DFT results

[r²SCAN] LaY2Mg3Ir2Pd (Amm2): elastic tensor component C44 = 30.4 GPa, elastic tensor component C55 = 44.5 GPa, elastic tensor component C66 = 40.7 GPa
[r²SCAN+rVV10] rhombohedral TaMo2Te4Se2 (R3m): heat of formation = -0.5 eV atom⁻¹
[r²SCAN] hexagonal Mg3Rh3CuGa2 (P-62m): zz component of the Cu electric-field-gradient tensor in its principal axis system = 4.90 ×10²¹ V/m², EFG asymmetry parameter η at the Cu site = 0.00, magnitude of the Cu quadrupole coupling constant = 26.0 MHz, Cu NQR frequency ν_NQR (highest line) = 13.0 MHz, zz component of the Ga electric-field-gradient tensor in its principal axis system = 4.94 ×10²¹ V/m², EFG asymmetry parameter η at the Ga site = 0.00
[r²SCAN] orthorhombic TaNbRhCu (Pmmm): magnitude of the Cu quadrupole coupling constant = 7.13 MHz, Cu NQR frequency ν_NQR (highest line) = 3.59 MHz